Simulation summary

crystal, space group, theory, remark, result
WV2, "I4/mmm, #139", r2SCAN, -, "basal-plane ρe-ph at 300 K 14.39 uOhm cm; ρc (phonon-limited, 300 K) 19.99 uOhm cm; electron-phonon coupling strength λ 0.903; electron mean free path λ (300 K) 3.849 nm"
Ga3BiSe6, "Pm, #6", HSE06+D3(BJ), -, theoretical Eg 0.49 eV
Hf3SrBaO8, "Cm, #8", PBEsol, doubtful, electron effective mass m* 0.73 m₀
CdIn2SiO6, R3, r2SCAN, -, cell volume per atom 11.4 A^3/atom